Calculated properties

* CaPd9Bi2 in P4/mmm, tetragonal: r2SCAN ε″ (interband, 3 eV) 12, ε″ (interband, 5 eV) 6.2
* SrIr6Ge3Si in P-6m2, hexagonal: r2SCAN ε″ (interband, 3 eV) 16, ε″ (interband, 5 eV) 10
* Sr2Ni2In in C2/c, monoclinic: r2SCAN ε″ (interband, 0.5 eV) 62, ε″ (interband, 0.75 eV) 44, ε″ (interband, 1 eV) 36, ε″ (interband, 1.25 eV) 31, ε″ (interband, 1.5 eV) 22, ε″ (interband, 2 eV) 15
* LaPdGeP in P4/nmm, tetragonal: r2SCAN ε″ (interband, 3 eV) 10, ε″ (interband, 5 eV) 7.9
* TaNi12Ge3 in P4/mmm: r2SCAN ε″ (interband, 0.5 eV) 27, ε″ (interband, 0.75 eV) 49, ε″ (interband, 1 eV) 59, ε″ (interband, 1.25 eV) 63, ε″ (interband, 1.5 eV) 53, ε″ (interband, 2 eV) 26
* SrSc2Pd3 in P4/mmm, tetragonal: r2SCAN ε″ (interband, 0.5 eV) 41, ε″ (interband, 0.75 eV) 24, ε″ (interband, 1 eV) 25, ε″ (interband, 1.25 eV) 21, ε″ (interband, 1.5 eV) 14, ε″ (interband, 2 eV) 8.6
* MgNb4Pt5 in P4/mmm, tetragonal: r2SCAN ε″ (interband, 0.5 eV) 63, ε″ (interband, 0.75 eV) 44, ε″ (interband, 1 eV) 43, ε″ (interband, 1.25 eV) 43, ε″ (interband, 1.5 eV) 40, ε″ (interband, 2 eV) 27
* Sc6MgAl5 in Cmmm, orthorhombic: r2SCAN ε″ (interband, 3 eV) 12, ε″ (interband, 5 eV) 6.3
* Tl2MnBr4Cl in P4/mmm, tetragonal: r2SCAN+U+rVV10 ε″ (interband, 0.5 eV) 0.10, ε″ (interband, 0.75 eV) 0.84, ε″ (interband, 1 eV) 4.1, ε″ (interband, 1.25 eV) 4.3, ε″ (interband, 1.5 eV) 1.2, ε″ (interband, 2 eV) 0.40
* Sc8Ge3SeS4 in R-3m, rhombohedral: r2SCAN ε″ (interband, 0.5 eV) 9.3, ε″ (interband, 0.75 eV) 9.7, ε″ (interband, 1 eV) 9.3, ε″ (interband, 1.25 eV) 9.8, ε″ (interband, 1.5 eV) 11, ε″ (interband, 2 eV) 13
* Ca2Zn7Ga in P-4m2, tetragonal: r2SCAN ε″ (interband, 0.5 eV) 67, ε″ (interband, 0.75 eV) 41, ε″ (interband, 1 eV) 23, ε″ (interband, 1.25 eV) 21, ε″ (interband, 1.5 eV) 18, ε″ (interband, 2 eV) 15
* PdZr2Se6 in C2/m, monoclinic: r2SCAN+rVV10 ε″ (interband, 0.5 eV) 8.5, ε″ (interband, 0.75 eV) 7.7, ε″ (interband, 1 eV) 9.6, ε″ (interband, 1.25 eV) 9.6, ε″ (interband, 1.5 eV) 8.2, ε″ (interband, 2 eV) 8.7
* Sc2Al3Ge in R-3m, rhombohedral: r2SCAN ε″ (interband, 3 eV) 17, ε″ (interband, 5 eV) 11
* Hf2Ni6Pt in C2/m: r2SCAN ε″ (interband, 3 eV) 17, ε″ (interband, 5 eV) 8.1
* Ca2Rh4AgSb3 in P-4m2, tetragonal: r2SCAN ε″ (interband, 0.5 eV) 60, ε″ (interband, 0.75 eV) 37, ε″ (interband, 1 eV) 34, ε″ (interband, 1.25 eV) 28, ε″ (interband, 1.5 eV) 21, ε″ (interband, 2 eV) 13
* La2Ag3InAl4 in P-4m2: r2SCAN ε″ (interband, 3 eV) 11, ε″ (interband, 5 eV) 7.0